Computed values

- 4H-CSi in P6_3mc, Al_Si–B_C pair, 4H host, Si-sublattice h site and C-sublattice k site, +1 charge state, spin-1/2, near-Cs symmetry: HSE06 (remark: this charge is never the stable one; probably depends on the cell's size) summed spin population Σρ(Al) 0.00 electrons, summed spin population Σρ(B) 0.17 electrons, summed spin population Σρ(C) 0.74 electrons, summed spin population Σρ(Si) 0.09 electrons
- alpha-Al2O3, Ir_Al defect, spin-1 center in the +2 charge state, symmetry close to C1: PBEsol on HSE06 geometries summed spin population Σρ(Al) 0.04 electrons, summed spin population Σρ(Ir) 1.04 electrons, summed spin population Σρ(O) 0.91 electrons